Computed values

Pb$_{3}$Ge$_{2}$Sn (I$\bar{4}$m2) was studied in DFT (PBEsol), where its elastic modulus C$_{33}$ equals 50.45 GPa, its elastic modulus C$_{44}$ equals 16.91 GPa and its polycrystalline longitudinal sound velocity equals 2.773 km s⁻¹.
AuBi (P6$_{3}$/mmc) was studied in DFT (PBEsol), where its elastic modulus C$_{33}$ equals 160.8 GPa, its elastic modulus C$_{44}$ equals 27.98 GPa, its ν$_{H}$ equals 0.393, its polycrystalline longitudinal sound velocity equals 2.971 km s⁻¹, its transverse elastic wave velocity in the polycrystal equals 1.248 km s⁻¹ and its Debye temperature (elastic) equals 143.7 K.
Within r2SCAN meta-GGA, Ru$_{2}$PtNiAl$_{4}$ (P4mm) (with the lattice vectors of Ru$_{2}$CoNiAl$_{4}$) is found to have an elastic modulus C$_{33}$ of 417.4 GPa, an elastic modulus C$_{44}$ of 134.5 GPa, a ν$_{H}$ of 0.296, a polycrystalline longitudinal sound velocity of 6.683 km s⁻¹, a transverse elastic wave velocity in the polycrystal of 3.599 km s⁻¹ and a Debye temperature (elastic) of 516.0 K.
MgCd$_{2}$ZnTe$_{4}$ (P$\bar{4}$2m) was studied in AM05, where its elastic modulus C$_{33}$ equals 56.68 GPa, its elastic modulus C$_{44}$ equals 20.20 GPa, its ν$_{H}$ equals 0.349, its polycrystalline longitudinal sound velocity equals 3.476 km s⁻¹, its transverse elastic wave velocity in the polycrystal equals 1.676 km s⁻¹ and its Debye temperature (elastic) equals 175.7 K.